{"compound": "dissociative electron attachment to gas-phase HfO2 yielding HfO⁻ + O", "method": "ωB97M-V//ωB97X-D3(BJ)", "remark": "not checked against measurements", "thermochemical threshold Eth(0 K) [eV]": 4.75}
{"compound": "amorphous multicomponent oxide with In, Ga and Zn cations in a mole ratio of 1:3:2", "system": "O atom (neighbours Ga at 1.85 Å (which has 4 O), Ga at 1.87 Å (4 O), Zn at 2.14 Å (3 O), Zn at 2.31 Å (4 O); 2.53 Å from the defect) at an O vacancy (charge 0; the missing O was bonded to 1 Ga and 3 Zn; nearest metals Zn at 1.4 Å, Ga at 1.6 Å, Zn at 2.0 Å, Zn at 2.0 Å and Ga at 3.1 Å)", "method": "LAK on r²SCAN geometries", "remark": "such values missed their lab check; a learned potential made the glass", "electric quadrupole coupling constant C_Q of the O-17 nucleus [MHz]": 3.70, "quadrupolar asymmetry": 0.65}
{"compound": "H_i near the a-Al2O3/a-InGaZn4O7 interface", "system": "4.5 Å into the amorphous Al2O3 from interface 1, bonded to 1 O at charge +1, bonded to 2 Al at charge -1", "method": "HSE06 hybrid DFT", "remark": "one site in one model; one charge is only metastable; this method missed its lab check; includes rebonding", "ΔQ = (Σ mi ΔR_i²)^½ between charge states +1 and 0 [amu^½ Å]": 9.2}
{"compound": "phosphosilicate glass with one P to eight Si (modelled as Si32P4O74)", "system": "reaction P-O + H2 → P-H + H-O of one molecule with one P-O bond, at one 1.58 Å bond picked for a low product, with the attacked P bonded to 4 O, and the leaving O to 1 P and 1 Si at an angle of 147° to the bond", "method": "r²SCAN+rVV10", "remark": "the glass is a bond-switching model; the highest of 2 saddles; the H passes by way of another atom; a higher saddle may lie on the way", "ΔZPE‡ relative to the separated gas molecule and glass host [eV]": 0.12}
{"compound": "the aqueous equilibrium [Ni(H2O)6]²⁺ + C3H3NS ⇌ [Ni(C3H3NS)(H2O)5]²⁺ + H2O", "system": "ligand, in any protonation state: thiazole", "method": "PBE0-D3(BJ)/SMD//B3LYP-D4 with 12 explicit outer waters", "remark": "the same calculation in ωB97M-V/SMD missed its lab check; the method's mean absolute error on like measurements is 2.2 log units", "decadic logarithm of the complexation constant at 25 °C": 6.0}
{"compound": "gas-phase reaction between AlH(CH3)2 and CH3 yielding Al(CH3)2 and CH4 by abstraction", "method": "ωB97M-V//ωB97X-D3(BJ)", "Eckart-barrier tunneling enhancement factor at the highest saddle point at 100 °C": 2.3, "Eckart-barrier tunneling enhancement factor at the highest saddle point at 200 °C": 1.7, "Eckart-barrier tunneling enhancement factor at the highest saddle point at 300 °C": 1.4, "Eckart-barrier tunneling enhancement factor at the highest saddle point at 400 °C": 1.3}
{"compound": "wurtzite GaN", "system": "nearest-neighbor V_Ga–Mn_Ga pair, net spin 4 μB at charge +1 and 5 μB at charge 0", "method": "HSE06 hybrid DFT", "remark": "the spin is unsure; a lower electronic state was found; such values missed their lab check", "photoluminescence linewidth at 0 K for recombination of a conduction-band electron with the defect in charge state +1 [eV]": 0.53}
{"compound": "gas-phase dissociative ionization e⁻ + Mo(allyl)2 → Mo(allyl) + allyl⁺ + 2 e⁻", "method": "ωB97M-V//ωB97X-D3(BJ)", "remark": "not checked against measurements; a ground state's spin is unsure", "thermochemical threshold Eth(0 K) [eV]": 11.17}
{"compound": "the reaction SiF(CH3)2* → Si(CH3)2* + F* on Ru(0001)", "method": "harmonic transition-state theory on optB88-vdW//rev-vdW-DF2", "remark": "the same calculation in rev-vdW-DF2 missed its lab check on barriers", "lg(k_fwd/s⁻¹) at 200 °C": 3.5, "lg(k_fwd/s⁻¹) at 300 °C": 5.2, "lg(k_fwd/s⁻¹) at 400 °C": 6.4, "log10(k_rev/s⁻¹) at 300 °C, per site at unit coverages": 10.2}
{"compound": "amorphous Si44N62H26 (a model of SiN:H at 20 at.% H concentration)", "system": "reaction Si-N + HBr → Si-Br + H-N of one molecule with one Si-N bond, at one 1.79 Å bond picked for a low transition state, with the attacked Si bonded to 1 H and 3 N, and the leaving N to 1 H and 2 Si at angles of 119° and 126° to the bond, in the product", "method": "r²SCAN+rVV10", "remark": "the glass is a bond-switching model; the molecule falls apart with no barrier; the attacked bond doesn't fully break", "Bader effective charge of the Si being attacked [e]": 2.89, "leaving N Bader charge [e]": -1.65, "Bader charge on the Br atom of the molecule [e]": -0.68, "partial charge (Bader) on the transferred H [e]": 0.46}
{"compound": "MoO(OH)* dissociation to MoO2* + H* over the hexagonal MoSi2(10-11) surface with Si termination", "method": "rev-vdW-DF2", "remark": "this method missed its lab check", "activation energy (Ea) relative to the adsorbed reactant state [eV]": 0.64}
{"compound": "the aqueous cleavage of the Si-N bond of Si(NH2)3-NHSi(OH)3 (a cluster model of silicon nitride) by HF2⁻", "system": "3 further explicit waters, etchant at 1 mol/L, associative path", "method": "ωB97M-V/SMD//B3LYP-D4", "remark": "this method missed its lab check", "complexation free energy at 25 °C (reactant complex minus separated reactants) [kJ mol⁻¹]": -2.6, "ΔG‡(TS1) vs. separated reactants (Si–F formation, 25 °C) [kJ mol⁻¹]": 19.9, "Gibbs energy change from the separated reactants to the first intermediate (adduct) at 25 °C [kJ mol⁻¹]": -26.2, "free energy at 25 °C of the second activated complex (2 hydrogen transfers) relative to the sum of the individual reactant free energies [kJ mol⁻¹]": 21.8, "Gibbs free energy of the second intermediate (adduct) relative to the separated reactants at 25 °C [kJ mol⁻¹]": -17.4, "TS3 free energy referenced to the free reactants (H transfer, 25 °C) [kJ mol⁻¹]": -1.7}